Computed values

hexagonal BaMg3Au2 in P6/mmm | DFT (r2SCAN) | intensity reflection coefficient at 450 nm 68 % | intensity reflection coefficient at 550 nm 74 % | intensity reflection coefficient at 633 nm 78 % | intensity reflection coefficient at 650 nm 79 %
orthorhombic ScCuP2 in Fmm2 | DFT (r2SCAN) | intensity reflection coefficient at 450 nm 50 % | intensity reflection coefficient at 550 nm 50 % | intensity reflection coefficient at 633 nm 50 % | intensity reflection coefficient at 650 nm 50 %
hexagonal ordered Hf0.5Zr0.5Ni3 in P63/mmc | DFT (r2SCAN) | intensity reflection coefficient at 450 nm 65 % | intensity reflection coefficient at 550 nm 61 % | intensity reflection coefficient at 633 nm 60 % | intensity reflection coefficient at 650 nm 61 %
tetragonal VNi6Sn in P4/mmm | DFT (r2SCAN) | intensity reflection coefficient at 450 nm 64 % | intensity reflection coefficient at 550 nm 69 % | intensity reflection coefficient at 633 nm 67 % | intensity reflection coefficient at 650 nm 68 %
tetragonal Ti2MoZn in P4/mmm | DFT (r2SCAN) | intensity reflection coefficient at 450 nm 57 % | intensity reflection coefficient at 550 nm 52 % | intensity reflection coefficient at 633 nm 51 % | intensity reflection coefficient at 650 nm 52 %
tetragonal ZrTa2W in P4/mmm | DFT (r2SCAN) | intensity reflection coefficient at 450 nm 52 % | intensity reflection coefficient at 550 nm 55 % | intensity reflection coefficient at 633 nm 57 % | intensity reflection coefficient at 650 nm 57 %
tetragonal La2Pd2Sb in P4/mbm | DFT (r2SCAN) | intensity reflection coefficient at 450 nm 43 % | intensity reflection coefficient at 550 nm 43 % | intensity reflection coefficient at 633 nm 50 % | intensity reflection coefficient at 650 nm 50 %
Fe2In2O7 in Fd-3m | r2SCAN+U | intensity reflection coefficient at 450 nm 27 % | intensity reflection coefficient at 550 nm 21 % | intensity reflection coefficient at 633 nm 22 % | intensity reflection coefficient at 650 nm 22 %
orthorhombic Zr3CBi in Cmmm | DFT (r2SCAN) | intensity reflection coefficient at 450 nm 40 % | intensity reflection coefficient at 550 nm 46 % | intensity reflection coefficient at 633 nm 48 % | intensity reflection coefficient at 650 nm 49 %
monoclinic Ca2ScZrAs4 in P2/m | DFT (r2SCAN) | intensity reflection coefficient at 450 nm 28 % | intensity reflection coefficient at 550 nm 39 % | intensity reflection coefficient at 633 nm 38 % | intensity reflection coefficient at 650 nm 38 %
orthorhombic BaAu2Ga in Pmmn | DFT (r2SCAN) | intensity reflection coefficient at 450 nm 51 % | intensity reflection coefficient at 550 nm 58 % | intensity reflection coefficient at 633 nm 58 % | intensity reflection coefficient at 650 nm 59 %
monoclinic IrCu2 in C2/m | DFT (r2SCAN) | intensity reflection coefficient at 450 nm 61 % | intensity reflection coefficient at 550 nm 61 % | intensity reflection coefficient at 633 nm 61 % | intensity reflection coefficient at 650 nm 62 %
BaLaAg5Al5 in Pmmm | DFT (r2SCAN) | intensity reflection coefficient at 450 nm 54 % | intensity reflection coefficient at 550 nm 58 % | intensity reflection coefficient at 633 nm 60 % | intensity reflection coefficient at 650 nm 60 %
Rb4AuBr7 in C2/m | r2SCAN+rVV10 | intensity reflection coefficient at 450 nm 7 % | intensity reflection coefficient at 550 nm 22 % | intensity reflection coefficient at 633 nm 31 % | intensity reflection coefficient at 650 nm 32 %
hexagonal TiRuC in P-62m | DFT (r2SCAN) | intensity reflection coefficient at 450 nm 52 % | intensity reflection coefficient at 550 nm 55 % | intensity reflection coefficient at 633 nm 54 % | intensity reflection coefficient at 650 nm 53 %
monoclinic La8RuCu2 in C2/m | DFT (r2SCAN) | intensity reflection coefficient at 450 nm 59 % | intensity reflection coefficient at 550 nm 63 % | intensity reflection coefficient at 633 nm 64 % | intensity reflection coefficient at 650 nm 64 %
VMoAl in Cmcm | DFT (r2SCAN) | intensity reflection coefficient at 450 nm 56 % | intensity reflection coefficient at 550 nm 55 % | intensity reflection coefficient at 633 nm 56 % | intensity reflection coefficient at 650 nm 56 %
rhombohedral Mg4Ag3Bi in R-3m | DFT (r2SCAN) | intensity reflection coefficient at 450 nm 69 % | intensity reflection coefficient at 550 nm 70 % | intensity reflection coefficient at 633 nm 67 % | intensity reflection coefficient at 650 nm 66 %
hexagonal scandium in P63/mmc | DFT (r2SCAN) | intensity reflection coefficient at 450 nm 50 % | intensity reflection coefficient at 550 nm 48 % | intensity reflection coefficient at 633 nm 52 % | intensity reflection coefficient at 650 nm 52 %
orthorhombic Y6Zn2Sb in Immm | DFT (r2SCAN) | intensity reflection coefficient at 450 nm 44 % | intensity reflection coefficient at 550 nm 50 % | intensity reflection coefficient at 633 nm 53 % | intensity reflection coefficient at 650 nm 53 %
trigonal YbMn2As2 in P-3m1 | DFT (r2SCAN) | intensity reflection coefficient at 450 nm 37 % | intensity reflection coefficient at 550 nm 37 % | intensity reflection coefficient at 633 nm 34 % | intensity reflection coefficient at 650 nm 34 %
tetragonal VMnAl in P4/nmm | DFT (r2SCAN) | intensity reflection coefficient at 450 nm 55 % | intensity reflection coefficient at 550 nm 53 % | intensity reflection coefficient at 633 nm 53 % | intensity reflection coefficient at 650 nm 52 %
orthorhombic CaLa6Zn5 in Cmmm | DFT (r2SCAN) | intensity reflection coefficient at 450 nm 64 % | intensity reflection coefficient at 550 nm 63 % | intensity reflection coefficient at 633 nm 64 % | intensity reflection coefficient at 650 nm 64 %
orthorhombic Cu2IrO6 in Pnnm | DFT (r2SCAN) | intensity reflection coefficient at 450 nm 56 % | intensity reflection coefficient at 550 nm 56 % | intensity reflection coefficient at 633 nm 58 % | intensity reflection coefficient at 650 nm 57 %
orthorhombic Au6Bi5 in Cmmm | DFT (r2SCAN) | intensity reflection coefficient at 450 nm 66 % | intensity reflection coefficient at 550 nm 70 % | intensity reflection coefficient at 633 nm 69 % | intensity reflection coefficient at 650 nm 69 %
Sr2BiPdO6 in P21/c | DFT (r2SCAN) | intensity reflection coefficient at 450 nm 33 % | intensity reflection coefficient at 550 nm 30 % | intensity reflection coefficient at 633 nm 25 % | intensity reflection coefficient at 650 nm 24 %
tetragonal Au5Al3 in P4/mmm | DFT (r2SCAN) | intensity reflection coefficient at 450 nm 62 % | intensity reflection coefficient at 550 nm 64 % | intensity reflection coefficient at 633 nm 67 % | intensity reflection coefficient at 650 nm 68 %
CsCl-type ScIr | DFT (r2SCAN) | intensity reflection coefficient at 450 nm 30 % | intensity reflection coefficient at 550 nm 56 % | intensity reflection coefficient at 633 nm 66 % | intensity reflection coefficient at 650 nm 68 %
tetragonal Hf2ZrAgN in P4/mmm | DFT (r2SCAN) | intensity reflection coefficient at 450 nm 50 % | intensity reflection coefficient at 550 nm 49 % | intensity reflection coefficient at 633 nm 52 % | intensity reflection coefficient at 650 nm 51 %
MoAlB MAB phase | DFT (r2SCAN) | intensity reflection coefficient at 450 nm 50 % | intensity reflection coefficient at 550 nm 45 % | intensity reflection coefficient at 633 nm 42 % | intensity reflection coefficient at 650 nm 42 %
tetragonal MoAuAl2 in P4/mmm | DFT (r2SCAN) | intensity reflection coefficient at 450 nm 42 % | intensity reflection coefficient at 550 nm 46 % | intensity reflection coefficient at 633 nm 48 % | intensity reflection coefficient at 650 nm 48 %
cubic Sc6CSb2 in Fm-3m | DFT (r2SCAN) | intensity reflection coefficient at 450 nm 37 % | intensity reflection coefficient at 550 nm 32 % | intensity reflection coefficient at 633 nm 35 % | intensity reflection coefficient at 650 nm 35 %